[HISS] Hg2SiTe4 in I-42m, (101) surface, 5.6 Å film: computed band gap = 2.52 eV
[HSE12s] α-Po (110) surface, 11.7 Å thick layer: computed band gap = 0.00 eV [experimental value: bulk Po (Pm-3m): band gap 0 eV (metallic, no gap)]
[HSE06] V7Ru (100) surface in I4/mmm, 4.2 Å thick layer: computed band gap = 0.00 eV
[HSE06] Rh5Al (101) surface in P4/mmm, 10.6 Å thick layer: computed band gap = 0.00 eV